Computed values

hydroxylated α-cristobalite SiO2(101) (single silanols, 4.9 OH/nm²), surface O atom (bonded to Si, and to Al of the adsorbate; 0.3 Å below the adsorbate-free surface's top heavy atom) beside the adsorbed product of the step O-SiMe3* + AlMe3 → O-AlMe2* + SiMe4 (earlier: SiMe3(NMe2) binds at O-H and loses NMe2 as HNMe2), θ = 0.61 nm⁻² / PBEsol ΔSCF on r²SCAN+rVV10 geometries (remark: its lab check passed, but had no case like this; the product may have lower forms) / BE(O 1s) relative to E_vac of the surface prior to adsorption (single-line experimental calibration): 536.65 eV / ΔBE(O 1s) vs. the substrate peak: -1.29 eV
hydroxylated MgO(111), with 13.1 bridging OH per nm², surface O atom (bonded to H and 3 Mg, and to Al of the adsorbate; 0.2 Å above the adsorbate-free surface's top heavy atom; one of 3 alike) beside intact adsorbed AlCl3, coverage 1.09 per nm² / PBEsol ΔSCF on r²SCAN+rVV10 geometries (remark: its lab check passed, but had no case like this) / BE(O 1s) relative to E_vac of the surface prior to adsorption (single-line experimental calibration): 534.61 eV / ΔBE(O 1s) vs. the substrate peak: 2.25 eV
aminated m-HfO2(001) (3.8 μ-NH2 nm⁻², 3.8 μ-OH nm⁻²), O atom (in C5H7O2; bonded to C, and to Hf of the surface) of reacted acetylacetone (enol) (split into C5H7O2 (on Hf) and H (on N)), θ = 0.95 nm⁻² / r²SCAN ΔSCF on r²SCAN+rVV10 geometries (remark: its lab check passed, but had no case like this; the surface is metastable, as it has a lower form; other products may be lower) / BE(O 1s) relative to E_vac of the surface prior to adsorption (single-line experimental calibration): 536.52 eV / ΔBE(O 1s) vs. the substrate peak: 1.81 eV / initial-state contribution to the O 1s core-level shift relative to the substrate peak: 1.15 eV / screening component of the substrate-referenced oxygen 1s binding-energy shift: 0.66 eV
non-crystalline Al2O3 carrying 7.2 OH per nm² of surface, surface O atom (bonded to H and 2 Al; donating an H bond to Cl; 2.5 Å below the adsorbate-free surface's top heavy atom) beside intact adsorbed HfCl4, θ = 0.90 nm⁻² / PBEsol ΔSCF on r²SCAN+rVV10 geometries (remark: its lab check passed, but had no case like this; one small patch, and a learned potential made the glass; the surface is metastable, as it has a lower form; a bond of the surface opens) / BE(O 1s) relative to E_vac of the surface prior to adsorption (single-line experimental calibration): 538.12 eV / ΔBE(O 1s) vs. the substrate peak: 2.08 eV
Ir(111), with a quarter layer of O in fcc hollows (2×2), surface O atom (bonded to 3 Ir, and to Hf of the adsorbate; 0.2 Å above the adsorbate-free surface's top heavy atom) beside intact adsorbed HfCp(NMe2)3, coverage 0.98 per nm² / r²SCAN ΔSCF on r²SCAN+rVV10 geometries (remark: its lab check passed, but had no case like this) / O 1s binding energy (referenced to the Fermi level, calibrated to one measured line): 530.12 eV
Mo(110) surface with a 1/2 ML (2×1) oxygen overlayer in threefold sites, O atom (bonded to C, and to 2 Mo of the surface) of intact adsorbed CO2, θ = 0.89 nm⁻² / r²SCAN ΔSCF on r²SCAN+rVV10 geometries / O 1s binding energy (referenced to the Fermi level, calibrated to one measured line): 531.12 eV
bare a-InGaZnO4, surface O atom (bonded to 2 Zn, and to Cl of the adsorbate; 0.9 Å below the adsorbate-free surface's top heavy atom) beside reacted Cl2 (split into Cl (on Zn) and Cl (on O and Zn)), θ = 0.86 nm⁻² / PBEsol ΔSCF on r²SCAN+rVV10 geometries (remark: its lab check passed, but had no case like this; one small patch, and a learned potential made the glass; other products may be lower; less sure, as electrons probably drifted into a level that the hole pulls down) / BE(O 1s) relative to E_vac of the surface prior to adsorption (single-line experimental calibration): 538.28 eV / ΔBE(O 1s) vs. the substrate peak: 2.19 eV
clean β-Ga2O3(010) slab, surface O atom (bonded to Ga, and to Hf of the adsorbate; 0.8 Å above the adsorbate-free surface's top heavy atom) beside the adsorbed product of the step HfCl4 → HfCl3* + Cl*, θ = 0.73 nm⁻² / r²SCAN ΔSCF on r²SCAN+rVV10 geometries (remark: its lab check passed, but had no case like this; the surface is metastable, as it has a lower form; the product may have lower forms) / BE(O 1s) relative to E_vac of the surface prior to adsorption (single-line experimental calibration): 536.40 eV / ΔBE(O 1s) vs. the substrate peak: 0.06 eV / initial-state contribution to the O 1s core-level shift relative to the substrate peak: 0.10 eV / screening component of the substrate-referenced oxygen 1s binding-energy shift: -0.04 eV
Si(100)-(2×1), with one OH and one H on each dimer, and every OH on the same side of the row, surface O atom (bonded to H, and to B of the adsorbate; donating an H bond to O; 0.7 Å above the adsorbate-free surface's top heavy atom) beside reacted BCl3 (split into BCl2HO (with OH from the slab, with no bond to the surface) and Cl (on Si)), coverage 0.85 per nm² / r²SCAN ΔSCF on r²SCAN+rVV10 geometries (remark: its lab check passed, but had no case like this; other products may be lower) / BE(O 1s) relative to E_vac of the surface prior to adsorption (single-line experimental calibration): 537.05 eV